HSE06 with spin-orbit coupling gives KNa₂Sb [Fm3̄m] a calculated band gap of 1.30 eV. In the lab, KNa2Sb (Fm-3m) shows a band gap of 1.0 eV (cubic, AlCu2Mn type, p-type).

hybrid DFT (HSE06) gives KPd₂GaSe₄ [P4/nmm] a calculated band gap of 1.10 eV.

r²SCAN+rVV10 gives Mg₃CrN₄ [P4̄3m] a calculated band gap of 1.76 eV.

HSEsol gives Mg7Cd8Zn16SnTe32 [P1] a calculated band gap of 1.20 eV.

hybrid DFT (HSE06) predicts that Co₄Sc₃GaCr₄O₁₆ [P2] has a calculated band gap of 3.93 eV.

HSE06 with spin-orbit coupling gives orthorhombic CsSnBr₃ a calculated band gap of 0.84 eV.

hybrid DFT (HSE06) gives LiMg₂Zn₃Be₃ScSe₁₀ [Pm] a calculated band gap of 2.54 eV.

hybrid DFT (HSE06) predicts that Fe4GaS8 [F-43m] has a calculated band gap of 0.00 eV.

hybrid DFT (HSE06) predicts that LiRhCdSn [F4̄3m] has a calculated band gap of 0.00 eV.

hybrid DFT (HSE06) predicts that Mg₂GeO₄ [Imma] has a calculated band gap of 4.92 eV. In experiments on Mg2GeO4 (spinel, Fd-3m), the optical gap is 5.1 eV (film, spectroscopic ellipsometry).

hybrid DFT (HSE06) gives Ag3AsSe4 [Pmn21] a calculated band gap of 0.92 eV.

DFT (r2SCAN) predicts that CaLu₄ZrN₆ [C2/m] has a calculated band gap of 0.38 eV.

hybrid DFT (HSE06) gives Pt2Br3F5 [P21] a calculated band gap of 2.40 eV.

hybrid DFT (HSE06) predicts that LiAl5O2N4 [P2/m] has a calculated band gap of 5.33 eV.

DFT (r2SCAN) gives Ag8BeAl7O16 [R-3m] a calculated band gap of 0.00 eV.

hybrid DFT (HSE06) predicts that Bi₂MgCdZnBr₁₂ [P312] has a calculated band gap of 3.76 eV.